Simulation summary

crystal & case & method & remark & result \\
\hline
parallel-aligned 2L GaSe under interlayer sliding from AbbA-BccB to AbbA-CaaC stacking & biaxially strained by +2%, stacking written from the bottom layer up, anion sites capitalized & rev-vdW-DF2 & not checked against measurements & lattice constant (fixed at the monolayer value under this strain) 3.858 Å; change in the electrostatic potential rise from the vacuum below to the vacuum above 42.8 mV; switchable vertical polarization in 2D (half the absolute difference in areal dipole density between the two states) 0.190 pC/m; single-layer 2D elastic constant C$_{11}$ 62.6 N/m; single-layer 2D elastic constant C$_{12}$ 11.7 N/m \\
a bilayer of MoSiGeN4 (N-Si-N-Mo-N-Ge-N from the bottom) sliding from AbBcBbA BaAcAaB to AbBcBbA CbBaBbC stacking & sites lettered from the bottom, anions in capitals & DFT-LDA & not checked against measurements & a (fixed at the monolayer value) 2.927 Å; change in the electrostatic potential rise from the vacuum below to the vacuum above 111.8 mV; switchable vertical polarization in 2D (half the absolute difference in areal dipole density between the two states) 0.495 pC/m; sliding barrier (out of AbBcBbA BaAcAaB stacking) 44.04 meV per unit cell; sliding barrier per area (out of AbBcBbA BaAcAaB stacking) 5.934 meV/Å²; sliding barrier (out of AbBcBbA CbBaBbC stacking) 0.32 meV per unit cell \\
AbBcA BaCcB → AbBcA CbAaC slide of an α-In$_2$Se$_3$-type Ga$_2$Te$_3$ bilayer, upper layer fourfold side up, lower fourfold side down & stacking notation starts at the bottom, capitals mark anions & rev-vdW-DF2 & not checked against measurements; a layer's own planes slip at some shifts, so it may keep its form only by symmetry & a (fixed at the monolayer value) 4.119 Å \\
6-layer WS$_2$ slab with layer registry AbA BcB CaC AbA CaC AbA, anions in capitals & stacking notation starts at the bottom, capitals mark anions & r²SCAN+rVV10 & - & a (fixed at the monolayer value) 3.173 Å; potential step (top vacuum minus bottom vacuum) -162.9 mV; vertical 2D polarization (up is positive) -1.442 pC/m \\
AlInTe$_3$ monolayer, α-In$_2$Se$_3$ structure, tellurium-aluminum-tellurium-indium-tellurium from the bottom & optimized from a polar initial structure, lower metal tetrahedrally and upper metal octahedrally coordinated & DFT-LDA & not checked against measurements; another form is lower than the polar one & lattice constant 4.174 Å; geometric thickness (between the outermost planes of atomic centers) 7.02 Å; middle-anion height above the mean metal plane 0.358 Å; vertical 2D polarization (up is positive) -9.07 pC/m; vacuum-to-vacuum electrostatic potential step (top minus bottom) -1.025 V \\
a CuInP2S6-type monolayer of CuBiP2Se6 & relaxed from a polar start, dipole pointing up & r2SCAN meta-GGA & not checked against measurements & lattice constant 6.597 Å; geometric thickness (between the outermost planes of atomic centers) 3.59 Å; vertical 2D polarization (up is positive) 2.43 pC/m; vacuum-to-vacuum electrostatic potential step (top minus bottom) 0.275 V \\
bilayer of GaSe-type GaInS2 (S-Ga-In-S from the bottom) on PtSe2 sliding from AbC AccA to AbC BaaB stacking & atomic planes listed from the bottom, A/B/C for anions, layers strained to share one in-plane unit cell & optB86b-vdW & not checked against measurements & lattice constant 3.717 Å; change in the electrostatic potential rise from the vacuum below to the vacuum above -94.9 mV; switchable vertical polarization in 2D (half the absolute difference in areal dipole density between the two states) 0.420 pC/m \\
HfSSe on HfS$_2$ with the Se plane at the interface (Se-Hf-S upward), sliding from AbC AcB to AbC BaC stacking & atomic planes listed from the bottom, A/B/C for anions, layers strained to share one in-plane unit cell & r²SCAN+rVV10 & not checked against measurements & lattice constant 3.656 Å; equi-biaxial in-plane strain ε$_∥$ in HfS$_2$ 0.80 %; biaxial mismatch strain in the HfSSe (Se-Hf-S from the bottom) layer -0.83 %; size of the electrostatic potential jump across an isolated HfSSe layer strained to this lattice 0.040 V; change in the electrostatic potential rise from the vacuum below to the vacuum above -94.8 mV; switchable vertical polarization in 2D (half the absolute difference in areal dipole density between the two states) 0.420 pC/m \\